Compound, Space group, Case, Method, Remark, Result
MgPdF4, "Cmmm, orthorhombic", "(010)-oriented surface, 10.0 Å thick film", PBEsol+DMFT, -, maximum dynamically screened moment of a d shell in the paramagnetic state 1.891 μ_B; max. d-shell μ_inst 1.920 μ_B
LuCu2O4, I41/a, "neutral Lu vacancy, 28-atom cell", PBEsol+DMFT, -, maximum dynamically screened moment of a d shell in the paramagnetic state 0.147 μ_B; max. d-shell μ_inst 0.840 μ_B
TaNb2WS8, "Imm2, orthorhombic", -, PBEsol+DMFT, -, maximum dynamically screened moment of a d shell in the paramagnetic state 0.255 μ_B; max. d-shell μ_inst 1.684 μ_B; quasiparticle mass enhancement 1/Z 1.130
FeSn2, "Fmmm, orthorhombic", -, PBEsol+DMFT, -, maximum dynamically screened moment of a d shell in the paramagnetic state 1.431 μ_B; max. d-shell μ_inst 2.138 μ_B
RbKTlFeO4, "I-4, tetragonal", -, PBEsol+DMFT, not the ground state, maximum dynamically screened moment of a d shell in the paramagnetic state 4.617 μ_B; max. d-shell μ_inst 4.655 μ_B
MnNi3S4, P-43m, "Se substituting for S, 1 in 16", PBEsol+DMFT, -, maximum dynamically screened moment of a d shell in the paramagnetic state 0.189 μ_B; max. d-shell μ_inst 2.036 μ_B
TaV3Te8, "P-6m2, hexagonal", "neutral vanadium self-interstitial, 36 atoms per supercell", PBEsol+DMFT, -, maximum dynamically screened moment of a d shell in the paramagnetic state 2.772 μ_B; max. d-shell μ_inst 3.026 μ_B
NdCo2As2, "I4/mmm, tetragonal", "(101)-oriented surface, 3.7 Å thick film", PBEsol+DMFT, -, maximum dynamically screened moment of a d shell in the paramagnetic state 0.481 μ_B; max. d-shell μ_inst 1.470 μ_B; quasiparticle mass enhancement 1/Z 1.810
Nb2MoGa2, "P4/mbm, tetragonal", -, PBEsol+DMFT, -, maximum dynamically screened moment of a d shell in the paramagnetic state 0.096 μ_B; max. d-shell μ_inst 1.775 μ_B; quasiparticle mass enhancement 1/Z 1.113
Heusler MnCo2Ge, -, -, PBEsol+DMFT, -, maximum dynamically screened moment of a d shell in the paramagnetic state 3.401 μ_B; max. d-shell μ_inst 3.580 μ_B
LiCa2RuO6, "P2_1/c, monoclinic", "neutral Ca vacancy defect (Vac_Ca), 40 atoms per supercell", PBEsol+DMFT, -, maximum dynamically screened moment of a d shell in the paramagnetic state 0.417 μ_B; max. d-shell μ_inst 1.722 μ_B
Co3Ag, "P-6m2, hexagonal", -, PBEsol+DMFT, -, maximum dynamically screened moment of a d shell in the paramagnetic state 1.064 μ_B; max. d-shell μ_inst 1.697 μ_B
Sr2Ag2NiO2Se2, "I4/mmm, tetragonal", "(100)-oriented surface, 5.9 Å thick film", PBEsol+DMFT, -, maximum dynamically screened moment of a d shell in the paramagnetic state 1.694 μ_B; max. d-shell μ_inst 1.770 μ_B; quasiparticle mass enhancement 1/Z 1.533
CoCuCrS4, "P222, orthorhombic", -, PBEsol+DMFT, -, maximum dynamically screened moment of a d shell in the paramagnetic state 1.378 μ_B; max. d-shell μ_inst 1.906 μ_B
LaNiGe3, I4mm, "(100) surface, 8.7 Å film", PBEsol+DMFT, -, maximum dynamically screened moment of a d shell in the paramagnetic state 0.031 μ_B; max. d-shell μ_inst 0.988 μ_B; quasiparticle mass enhancement 1/Z 1.066
CrAg3S4, "I-42m, tetragonal", -, PBEsol+DMFT, -, maximum dynamically screened moment of a d shell in the paramagnetic state 1.098 μ_B; max. d-shell μ_inst 2.177 μ_B
Rb2MnHgCl6, "I4/mmm, tetragonal", -, PBEsol+DMFT, not the ground state, maximum dynamically screened moment of a d shell in the paramagnetic state 4.787 μ_B; max. d-shell μ_inst 4.809 μ_B
YMn2Si2, "I4/mmm, tetragonal", "Ga atom occupying a Si lattice site (Ga_Si), with 5.56% gallium", PBEsol+DMFT, -, maximum dynamically screened moment of a d shell in the paramagnetic state 2.022 μ_B; max. d-shell μ_inst 2.659 μ_B
ZnFePO5, "P-1, triclinic", "neutral O vacancy defect (Vac_O) (site 4 of 5), 32 atoms per supercell", PBEsol+DMFT, -, maximum dynamically screened moment of a d shell in the paramagnetic state 4.722 μ_B; max. d-shell μ_inst 4.748 μ_B
PdBr3, C2/m, -, PBEsol+DMFT, -, maximum dynamically screened moment of a d shell in the paramagnetic state 0.244 μ_B; max. d-shell μ_inst 1.018 μ_B; quasiparticle mass enhancement 1/Z 1.226
IrCoGa2, "P4/mmm, tetragonal", "(110)-oriented surface, 4.2 Å thick film", PBEsol+DMFT, -, maximum dynamically screened moment of a d shell in the paramagnetic state 1.148 μ_B; max. d-shell μ_inst 1.646 μ_B; quasiparticle mass enhancement 1/Z 3.279
inverse spinel Co2TiO4, "Imma, orthorhombic", -, PBEsol+DMFT, not the ground state, maximum dynamically screened moment of a d shell in the paramagnetic state 2.860 μ_B; max. d-shell μ_inst 2.887 μ_B
Ag2V3S6Te, "P-62m, hexagonal", "(10-10)-oriented surface, 4.7 Å thick film", PBEsol+DMFT, -, maximum dynamically screened moment of a d shell in the paramagnetic state 0.363 μ_B; max. d-shell μ_inst 1.806 μ_B; quasiparticle mass enhancement 1/Z 1.285
Pd3Cd, "P6_3/mmc, hexagonal", -, PBEsol+DMFT, -, maximum dynamically screened moment of a d shell in the paramagnetic state 0.034 μ_B; max. d-shell μ_inst 0.536 μ_B; quasiparticle mass enhancement 1/Z 1.048
L10 MnAl, -, "Ge atom occupying an Al lattice site (Ge_Al), 1 out of 16", PBEsol+DMFT, -, maximum dynamically screened moment of a d shell in the paramagnetic state 2.535 μ_B; max. d-shell μ_inst 2.950 μ_B
MoCrP4, "Cm, monoclinic", -, PBEsol+DMFT, -, maximum dynamically screened moment of a d shell in the paramagnetic state 0.195 μ_B; max. d-shell μ_inst 1.869 μ_B; quasiparticle mass enhancement 1/Z 1.149
Fe2Si, "P-3m1, trigonal", -, PBEsol+DMFT, -, maximum dynamically screened moment of a d shell in the paramagnetic state 2.295 μ_B; max. d-shell μ_inst 2.569 μ_B
Hf2NbCr2C5, "R3m, rhombohedral", -, PBEsol+DMFT, -, maximum dynamically screened moment of a d shell in the paramagnetic state 0.879 μ_B; max. d-shell μ_inst 2.072 μ_B
Ag2NiGaF8, "Cmmm, orthorhombic", "(010)-oriented surface, 3.7 Å thick film", PBEsol+DMFT, -, maximum dynamically screened moment of a d shell in the paramagnetic state 1.893 μ_B; max. d-shell μ_inst 1.922 μ_B
spinel GeCu2O4, I41/amd, -, PBEsol+DMFT, -, maximum dynamically screened moment of a d shell in the paramagnetic state 0.857 μ_B; max. d-shell μ_inst 0.940 μ_B
MnSn2, I4/mcm, -, PBEsol+DMFT, -, maximum dynamically screened moment of a d shell in the paramagnetic state 2.183 μ_B; max. d-shell μ_inst 2.761 μ_B
FeCoNi2, "P-3m1, trigonal", "(10-10)-oriented surface, 4.3 Å thick film", PBEsol+DMFT, -, maximum dynamically screened moment of a d shell in the paramagnetic state 2.456 μ_B; max. d-shell μ_inst 2.707 μ_B